Computed values

formula; case; functional; remark; net growth per cycle (GPC) of Hf at 100 °C [atoms/nm²]; net growth per cycle (GPC) of Si at 100 °C [atoms/nm²]; net growth per cycle (GPC) of Hf at 200 °C [atoms/nm²]; net growth per cycle (GPC) of Si at 200 °C [atoms/nm²]; net growth per cycle (GPC) of Hf at 400 °C [atoms/nm²]; net growth per cycle (GPC) of Si at 400 °C [atoms/nm²]
thermal ALD of HfSi on Si-terminated HfSi(210) (axes b < c < a) from HfI4, then SiCl4, then H2; doses: 10 Pa for 2 s then 100 Pa for 10 s then 100 Pa for 10 s, with 5 s purges; a mean-field microkinetic model on optB88-vdW//rev-vdW-DF2 (worse than guessing on published processes); "this model missed its lab check; some by-products' volatility is assumed; no growth of HfSi; that may be false, as this functional puts deposition too far uphill"; 0.00; 0.00; 0.00; 0.0091; 0.015; 0.015